Calculated properties

According to EAM (force field), tetragonal Co6TaW [P4/mmm] has a lowest optical phonon at the zone centre (negative if imaginary) of 115.0 cm⁻¹. At the DFT (LDA) level, trigonal vanadium ditelluride [P-3m1] (remark: doubtful) shows a lowest optical phonon at the zone centre (negative if imaginary) of 111.9 cm⁻¹. At the DFT-PBEsol level, tetragonal As2KPt2 [I4/mmm] shows a lowest optical phonon at the zone centre (negative if imaginary) of -49.81 cm⁻¹. At the PET-OMat-S+D3(BJ) (machine-learned potential) level, Cd3Ga3Te2SeI3 [P31m] shows a lowest optical phonon at the zone centre (negative if imaginary) of 33.25 cm⁻¹. According to rVV10, 1T-hafnium disulfide [P-3m1] (pressurized to 1 GPa) has a lowest optical phonon at the zone centre (negative if imaginary) of 141.9 cm⁻¹. At the DFT-PBEsol level, Co2AgAl [P3m1] (+2% uniaxial strain along [1-100], other dimensions held) shows a lowest optical phonon at the zone centre (negative if imaginary) of 70.72 cm⁻¹. At the DFT (LDA) level, AgZn2AlTe4 [I-42m] (at 1.5 GPa) shows a lowest optical phonon at the zone centre (negative if imaginary) of 42.00 cm⁻¹. At the N12 level, trigonal BIn3N3P [P3m1] shows a lowest optical phonon at the zone centre (negative if imaginary) of 59.11 cm⁻¹. According to hybrid DFT (HSE06), orthorhombic Ba3S4Sn [Pmm2] has a lowest optical phonon at the zone centre (negative if imaginary) of 19.83 cm⁻¹. At the DFT (r2SCAN) level, Gd2S3-type yttrium oxide [Pnma] shows a lowest optical phonon at the zone centre (negative if imaginary) of 72.33 cm⁻¹, a mean electronic relative permittivity of 4.393 and a long-wavelength refractive index (mean over directions) of 2.096. Experiment gives Y2O3 (C, Ia-3) a refractive index of 1.915 (at 589 nm). Experiment gives Y2O3 (Ia-3) an electronic permittivity of 3.7 (square of refractive index). At the r2SCAN+D3(BJ) level, Hf3S2SeTe3 [R3] (-1% biaxial strain in the (0001) plane) shows a lowest optical phonon at the zone centre (negative if imaginary) of 64.24 cm⁻¹. At the DFT-PBEsol level, Pd2GeSi [Pmc21] shows a lowest optical phonon at the zone centre (negative if imaginary) of 93.25 cm⁻¹, an electron-phonon coupling constant λ of 0.299 and an electrons' mean free path at 300 K of 10.75 nm.